Calculated properties

With PBE, we obtain for cubic KLaTi₂O₆ (Fm3̄m, no. 225) (remark: doubtful) a bulk elastic modulus of 176 GPa. With SevenNet-0 (machine-learned potential), we obtain for hexagonal Zr₄GaAlC₂ (P6̄m2, no. 187) a bulk elastic modulus of 120 GPa. With MACE-MPA-0 (machine-learned potential), we obtain for tetragonal Ba₃ZrHf₂O₉ (P4/mmm, no. 123) a bulk elastic modulus of 156 GPa. Calculations on cesium hexaiodostannate double perovskite with LDA yield a bulk elastic modulus of 17 GPa. With PBEsol, we obtain for tetragonal WAs (I4₁md, no. 109) a bulk elastic modulus of 222 GPa. Calculations on Fe3Ir2Co3Ga2 (P4mm) with MACE-MPA-0 (machine-learned potential) yield a bulk elastic modulus of 206 GPa. With PET-OMat-S (machine-learned potential), we obtain for monoclinic GaAlNP (Pm, no. 6) a bulk elastic modulus of 102 GPa. Calculations on tetragonal Sr₂BiNbO₆ (P4/mmm, no. 123) with MACE-MPA-0 (machine-learned potential) yield a bulk elastic modulus of 120 GPa.